Simulation summary

Q: What does r²SCAN with semicore states give for a Ga atom (bonded to 4 O at 1.81 to 1.87 Å) (the highest in coupling of 4 such) in amorphous gallium zinc oxide with an atomic Ga:Zn ratio of 2:1 (defect-free, quenched sample 6) (remark: such values missed their lab check; a learned potential made the glass)?
A: The quadrupole coupling C_Q of ⁷¹Ga is -14.6 MHz.

Task: estimate the r²SCAN molecular dynamics result for the recoil ejection of N from the surface of bare tetragonal W2N(001), of the β-Mo2N type (kick along the outward normal to the N atom, which has 5 N-W bonds to the surface and is outermost, 1.46 nm² cell at 0 K, one trajectory after a recoil of 8.519 eV).
Answer: greatest force pulling the N back 4.84 eV/Å, rise of the N at the greatest force 1.51 Å, angle of its flight from the normal (as the N comes clear) 0 degrees, kinetic energy of its lateral motion (as the N comes clear) 0.00 eV, kinetic energy of the slab (as the N comes clear) 0.23 eV and largest displacement in the slab (as the N comes clear) 0.10 Å

Task: estimate the HSE06 ΔSCF on r²SCAN geometries result for an O atom (of a hydroxyl; neighbours In at 2.19 Å (which has 5 O), In at 2.19 Å (6 O), In at 2.25 Å (5 O); H at 0.969 Å; 0.97 Å from the defect) at interstitial H (charge +1; as a hydroxyl; nearest metals In at 2.5 Å, In at 2.6 Å, In at 2.7 Å, Ga at 2.7 Å and Zn at 3.0 Å) in amorphous indium gallium zinc oxide with an atomic ratio of In:Ga:Zn = 5:1:6 (remark: a learned potential made the glass; without the cell's charged background, about 0.2 eV higher per unit of positive charge).
Answer: core-level O 1s binding-energy shift (relative to its element's mean in the defect-free film) 2.12 eV

Q: What does LDA on r²SCAN+rVV10 geometries give for a Pca2_1 HfO$_2$ (100) slab in vacuum (6 cation layers) (polar axis c, with 1 × (O replaced by 2 Cl) on each face per 25 Å² cell) (remark: not checked against measurements; the bare film is only metastable)?
A: The energy change from the bare film (per O replaced by 2 Cl, taking up HCl and giving off H2O, negative if favorable) is -1.330 eV.

Q: What does r²SCAN+rVV10 give for the reaction O-H* + In(acac)3 → O-In(acac)2* + Hacac (first ligand exchange) on hydroxylated β-Ga2O3(010), with 5.8 terminal OH and 5.8 bridging OH per nm² (1.37 nm² cell) (remark: this method missed its lab check on barriers; the saddle may be that of another motion)?
A: The overall barrier (largest rise from any state to a later one, desorption included) is 1.40 eV.

Q: What does a mean-field microkinetic model on r²SCAN+rVV10//rev-vdW-DF2 (worse than guessing on published processes) give for thermal ALD of IrSi on Si-terminated IrSi(011) (axes b < a < c) from IrCp(CO)2, then SiH3Cl (doses: 10 Pa for 2 s then 100 Pa for 10 s, with 5 s purges) (remark: this model missed its lab check; growth from the precursor alone may be false; the precursor already loosens a ligand as it lands; the model has no sink for the precursor's carbon, so any that stays limits growth; some by-products' volatility is assumed; no growth of IrSi, with solid SiC favoured; that may be false, as this functional puts deposition too far uphill)?
A: The net Si growth per cycle (300 °C) is 0.0067 atoms/nm².

Q: What does r²SCAN ΔSCF on r²SCAN+rVV10 geometries give for an N atom (bonded to 2 C and Hf, and to Si of the surface; one of 2 alike) of intact adsorbed Hf(NEtMe)4 on bare NiSi (010) substrate (Pnma axes, b < a, c) (coverage 0.44 per nm²) (remark: its lab check passed, but had no case like this; the thin slab distorts; the surface is metastable, as it has a lower form)?
A: The core-level N 1s binding energy (from the Fermi level, calibrated to one measured line) is 399.44 eV.

Task: estimate the r²SCAN+rVV10 result for the reaction O-GaEt2* + H2O2 → O-GaEt(OOH)* + C2H6 (co-reactant's ligand exchange; following O-H* + GaEt3 → O-GaEt2* + C2H6; the grafted Ga is bonded to one O and one OH of the surface) on hydroxylated α-cristobalite SiO$_2$(101) (single silanols, 4.9 OH/nm²) (1.63 nm² cell).
Answer: zero-point correction to the activation barrier (from the adsorbed state) -0.15 eV, zero-point correction to the transition-state energy (relative to the separated reactants) -0.10 eV and zero-point correction to the reaction energy (from the separated reactants to the separated products) 0.02 eV

Q: What does r2SCAN give for a Ga atom (bonded to 4 O; 2.92 Å from the defect) at an O vacancy (charge 0; the missing O was bonded to 2 Ga and 1 Zn; nearest metals Zn at 1.3 Å, Ga at 1.5 Å, Ga at 2.9 Å, Ga at 3.2 Å and Ga at 3.3 Å) in amorphous indium gallium zinc oxide with an atomic ratio of In:Ga:Zn = 1:4:1 (remark: such values missed their lab check; a learned potential made the glass)?
A: The quadrupole coupling C_Q of ⁷¹Ga is -23.0 MHz and the field-gradient asymmetry η is 0.58.

Task: estimate the HSE06 result for the vacancy-carbon pair (V$_\text{N}$–C$_\text{N}$) in h-boron nitride (at the measured lattice, charge +1, spin 1/2, about Cs symmetry, nucleus: B with 2 N at 1.43 to 1.44 Å and 1 C at 1.51 Å, 1.51 Å from the atom with the most spin) (remark: in a test radical the isotropic part was over 25% off the all-electron value).
Answer: principal ¹¹B hyperfine value (smallest in size) -17.8 MHz, principal ¹¹B hyperfine value (middle in size) -19.0 MHz, principal ¹¹B hyperfine value (largest in size) -23.7 MHz and core-polarization part of the isotropic ¹¹B hyperfine coupling 0.08 MHz

Task: estimate the PBEsol result for the open step (edge ∥ [11-2]) on the (111) surface (Ti termination) of titanium nitride in Fm-3m (unreconstructed, one layer high, from the vicinal (375) surface with terraces 7.4 Å wide, second lowest-energy edge termination in PBEsol at midway chemical potentials, whose least coordinated atom is Ti with 2 neighbours, stoichiometric, mean over the Ti atoms with 3 neighbours within 2.53 Å).
Answer: outward displacement from the bulk site (normal to the vicinal surface) -0.10 Å, mean change in its bond lengths from the bulk -3.9 % and centre of its occupied d states (relative to the Fermi level) -2.52 eV

Q: What does r²SCAN on HSE06 geometries give for Cl on O's site next to Nb on Zr's site in monoclinic ZrO2 in P21/c (charge -1, spin 1/2, on the O site with 3 Zr at a mean 2.09 Å, about C1 symmetry, nucleus: O with 3 Zr at 2.09 to 2.26 Å and 1 Nb at 2.18 Å, 2.18 Å from the atom with the most spin)?
A: The quadrupole coupling eQVzz/h of ¹⁷O is -1.70 MHz and the net spin on the atom (in its Voronoi cell) is 0.033 electrons.

Task: estimate the r²SCAN+rVV10 result for a gain peak (mostly the wag of CH2 bonded to C and O) in the infrared difference spectrum (after less before, reacting groups only, field normal to the surface, 20 cm-1 line width) of the step O-H* + Si(OEt)4 → O-Si(OEt)3* + EtOH on a-InGaZnO$_4$ surface at a coverage of 6.9 OH/nm² (1.2 nm² cell) (remark: not checked against measurements; one small patch, and a learned potential made the glass; the product may have lower forms).
Answer: infrared intensity gained (per cell, as that of one line of the same height) 4.4 km/mol

Task: estimate the r²SCAN ΔSCF on r²SCAN+rVV10 geometries result for an In atom (bonded to 3 Cl, and to O of the surface) of intact adsorbed InCl3 on Si(100)-(2×1), with one OH and one H on each dimer, and every OH on the same side of the row (coverage 0.85 per nm²) (remark: not checked against measurements; the surface is metastable, as it has a lower form; less sure, as electrons probably drifted into a level that the hole pulls down).
Answer: core-level In 3d5/2 binding-energy shift (relative to In bonded to 3 Cl in gaseous InCl3) -2.85 eV and final-state (screening) part of the In 3d5/2 shift (relative to In bonded to 3 Cl in gaseous InCl3) -1.50 eV

Task: estimate the HSE06 result for Sb on N's site in wurtzite AlN in P63mc (charge +1, spin 1/2, about C3v symmetry, nucleus: Al with 4 N at 1.88 to 1.89 Å, 4.56 Å from the atom with the most spin, mean of 6 alike) (remark: the isotropic part lacks core polarization).
Answer: isotropic ²⁷Al hyperfine coupling a 0.49 MHz and axial ²⁷Al hyperfine coupling b (A∥ = a + 2b) 0.35 MHz

Task: estimate the PBEsol result for P transport along the Σ9 (221) symmetric [1-10]-tilt grain boundary in face-centered cubic Ir (remark: the same calculation in r2SCAN missed its lab check).
Answer: migration barrier of the pair of substitutional P and a vacancy on Ir sites (along [1-10]) 1.33 eV, migration barrier of the pair of substitutional P and a vacancy on Ir sites (along [11-4]) 1.49 eV, migration barrier of the P interstitial or interstitialcy (along [1-10]) 0.86 eV and migration barrier of the P interstitial or interstitialcy (along [11-4]) 4.23 eV